Crystal & Case & Functional & Net spin on the atom (in its Voronoi cell) [electrons] \\
\hline
ZB gallium monoarsenide & vanadium atom occupying a Ga lattice site, charge 0, spin 1, about Td symmetry, nucleus: Ga with 4 As at 2.45 to 2.46 Å, 4.02 Å from the atom with the most spin, mean of 12 alike & PBEsol on HSE06 geometries & 0.008 \\